Computed values

K6HCl3 (#156); r²SCAN+rVV10; density: 1.56 g/cm³; energy above competing phases: 33 meV/atom; cohesive energy: 2.58 eV/atom; states at Fermi level: 0.15 per eV per atom
MnLiSb (#129); r²SCAN+rVV10; mean electron effective mass: 0.70 electron masses
CsBaIrH6 (P63mc); at 0 K, r²SCAN; largest clamped Pockels coefficient r: 4.14 pm/V; largest clamped n³r: 28.6 pm/V; clamped n³r over the permittivity along the field in the best direction: 3.12 pm/V
NiHgF6 (#148); r²SCAN+U; volume: 13 Å³ per atom
Sn2ZnCo (#164); r²SCAN; density: 8.01 g/cm³; energy above competing phases: 71 meV/atom; cohesive energy: 3.13 eV/atom; states at Fermi level: 0.52 per eV per atom
rock-salt lead polonide; r²SCAN+rVV10 (remark: without LO-TO splitting); highest zone-center phonon frequency: 19 cm⁻¹
Sb3AsO2S4 (#4); r²SCAN+D4; density: 4.71 g/cm³; energy above competing phases: 39 meV/atom
BiPb2Ba6 (#107); r²SCAN; net magnetic moment: 0.1 μB per atom